| crystal | functional | remark | result |
|---|---|---|---|
| PtSi/Si(110) Schottky junction, with Ca segregated at the interface | r²SCAN with HSE06 band edges | this method failed its lab check | Schottky barrier to the conduction band 0.49 eV; Schottky barrier to the valence band 0.63 eV |
| MnPd3 on 6H-SiC(000-1) | r²SCAN with HSE06 band edges | this method failed its lab check | Schottky barrier to the conduction band 0.87 eV; Schottky barrier to the valence band 2.04 eV |
| CoSn₂(110)/SrTiN₂(001) Schottky contact | r²SCAN+rVV10 with HSE06 band edges | this method failed a lab check: a barrier's change between two metals on one substrate | Schottky barrier to the conduction band 0.53 eV; Schottky barrier to the valence band 1.39 eV |
| cubic La(100)/Bi₂Al₄O₉(010) Schottky contact | r²SCAN+rVV10 with HSE06 band edges | this method failed a lab check: a barrier's change between two metals on one substrate | Schottky barrier to the conduction band -0.09 eV; Schottky barrier to the valence band 3.95 eV |
| film of Nb₀.₉Zr₀.₁O₂.₄₅ on GaN | r²SCAN with hybrid band edges | a learned potential made the glass; this method failed a lab check: barrier for electrons | electron barrier height 0.848 eV |
| ZrC(100)/rhombohedral InSe(0001) Schottky contact | r²SCAN+rVV10 with HSE06 band edges | this method failed a lab check: a barrier's change between two metals on one substrate | Schottky barrier to the conduction band -0.22 eV; Schottky barrier to the valence band 1.34 eV |
| ZrN on SiGe(001) | r²SCAN with HSE06 band edges | this method failed its lab check | Schottky barrier to the conduction band 0.69 eV; Schottky barrier to the valence band 0.35 eV |
| Ti₂AlC(0001)/WSe₂(0001) Schottky contact | r²SCAN+rVV10 with HSE06 band edges | this method failed a lab check: a barrier's change between two metals on one substrate | Schottky barrier to the conduction band 0.58 eV; Schottky barrier to the valence band 0.84 eV |
| Pd(111) contact to 1L MoSe₂ | r²SCAN+rVV10 with HSE06 band edges | this method failed a lab check: a barrier's change between two contacts, against spectra | Schottky barrier to the conduction band 1.03 eV; Schottky barrier to the valence band 0.775 eV |
| Pt₂Si/ZnO(0001) Schottky junction | r²SCAN with HSE06 band edges | this method failed its lab check | Schottky barrier to the conduction band -0.56 eV; Schottky barrier to the valence band 3.06 eV |
| film of Mg₀.₆Hf₀.₄O₁.₄ on 1L WS₂ | r²SCAN with hybrid band edges | a learned potential made the glass; this method failed its lab check | electron barrier height 2.635 eV; hole barrier height 1.485 eV |
| film of Ti₀.₆La₀.₄O₁.₃₁N₀.₃₃ on 4H-SiC | r²SCAN with hybrid band edges | a learned potential made the glass; this method failed a lab check: barrier for electrons | electron barrier height -0.363 eV |
| RuO₂(110)/CsHgF₃(100) Schottky contact | r²SCAN+rVV10 with HSE06 band edges | this method failed a lab check: a barrier's change between two metals on one substrate | Schottky barrier to the conduction band 0.24 eV; Schottky barrier to the valence band 2.10 eV |
| Ir₂Si/diamond(111) Schottky junction | r²SCAN with HSE06 band edges | this method failed its lab check | Schottky barrier to the conduction band 4.69 eV; Schottky barrier to the valence band 0.61 eV |
| Er5Si3 on Si(111), with segregated Ga | r²SCAN with HSE06 band edges | this method failed its lab check; 4f levels left out | Schottky barrier to the conduction band 0.22 eV; Schottky barrier to the valence band 0.90 eV |
| Mo₃Ga/AlGaN₂(101̄0) Schottky junction | r²SCAN with HSE06 band edges | this method failed its lab check | Schottky barrier to the conduction band 1.54 eV; Schottky barrier to the valence band 2.64 eV |